DFT results

CoPt3O6 [Cmmm], at T = 300 K; r2SCAN+U; 50% quantile of the κL-weighted phonon frequency distribution 75 1/cm; 90% quantile of the κL-weighted phonon frequency distribution 185 1/cm
Ba2BiInTe5 [Cmc21]; r2SCAN+rVV10; excess energy of the non-polar reference phase over the polar crystal 105 meV per atom
BaNb2F12 [P1]; r2SCAN meta-GGA (remark: signs depend on the cell's orientation); electro-optic tensor element r22 2.83 pm/V; electro-optic tensor element r12 -2.22 pm/V; electro-optic tensor element r61 -1.97 pm/V; electro-optic tensor element r53 -0.83 pm/V; electro-optic tensor element r42 -0.82 pm/V; electro-optic tensor element r51 -0.73 pm/V
KMnBi [P4/nmm]; HSE06 hybrid DFT; electronic part of the relative permittivity (εel) 8.27; optical refractive index 2.88; birefringence 0.516; normal-incidence reflectivity from ε∞ 0.234; electronic polarisability 15.5 Å³ per formula unit